Calculated properties

- InAl2PAs2 in I-4m2, at 2 GPa: r2SCAN lattice constant a 4.028 Å, lattice constant c 17.11 Å, density 4.183 g/cm³, mean distance to the nearest neighbour 2.439 Å, shortest distance from As to its first shell of neighbours 2.432 Å, longest distance from As to its first shell of neighbours 2.583 Å